## CsRh28Te4 (space group P4/mmm)
r2SCAN results
magnetization M: 0.00 μB/atom

## ZnNb7S16 (space group P2/c)
r2SCAN+rVV10 results
remark: the magnetic order is undecided
magnetization M: 0.00 μB/atom

## trigonal Cu3Sn (space group P-3m1)
r2SCAN+rVV10 results
magnetization M: 0.00 μB/atom

## cubic O3SnTa (space group Fd-3m)
r2SCAN results
magnetization M: 0.00 μB/atom

## pyrite-type N2Si
r2SCAN results
magnetization M: 0.00 μB/atom

## TaSe5 (space group Cmcm)
r2SCAN+D4 results
magnetization M: 0.00 μB/atom

## orthorhombic CdClLiTe (space group I212121)
r2SCAN+rVV10 results
magnetization M: 0.00 μB/atom

## trigonal CsTe3Th2 (space group P-3m1)
r2SCAN results
magnetization M: 0.00 μB/atom

## orthorhombic NPt2Y4 (space group Pbam)
r2SCAN results
magnetization M: 0.00 μB/atom

## tetragonal CsSe4Ta25Te6 (space group P4)
r2SCAN+rVV10 results
magnetization M: 0.00 μB/atom

## tetragonal Hf3O8Zr (space group I-42m)
r2SCAN results
magnetization M: 0.00 μB/atom

## AgInS2 (space group R-3m)
r2SCAN results
magnetization M: 0.00 μB/atom

## rhombohedral CsHf2N5TiZr (space group R3m)
r2SCAN+rVV10 results
magnetization M: 0.00 μB/atom

## tetragonal AlCrO4Zn (space group P4122)
r2SCAN results
magnetization M: 0.00 μB/atom

## orthorhombic AsGe2Tc3 (space group P212121)
r2SCAN+rVV10 results
magnetization M: 0.00 μB/atom

## cubic MgN8Ti6 (space group Fm-3m)
r2SCAN results
magnetization M: 0.00 μB/atom